Task: estimate the DFT-LDA result for the (11-20) surface of InGaTe2 in R-3m (8.3 Å film).
Answer: mean density of states in a window of roughly ±0.2 eV centred on EF 0.355 states/eV per atom